Simulation summary

With r²SCAN, we obtain for a self-supporting film (orientation (111), thickness 0.71 nm) of Au in Fm-3m (3-atomic-layer slab, ordered H adsorption on the top side at a coverage of 6.8 × 10¹⁴ atoms/cm²) (remark: the adsorbed layer is unstable against desorbing as molecules) a density of states at the Fermi level (per atom of the conductor) of 0.316 states/(eV atom).